Compound	Symmetry	System	Theory	Calculated energy band gap [eV]
Cs$_{3}$Nb$_{2}$BiO$_{9}$	P$\bar{3}$m1, No. 164	-	hybrid DFT (HSE06)	1.70
MnRhBi	F-43m	-	hybrid DFT (HSE06)	0.00
MgY$_{2}$Cu	Cmmm, No. 65	-	WC	0.00
tetragonal Rb₄OBrI	I4mm	constrained to the K₄OBrI lattice	DD-RSH-CAM	3.88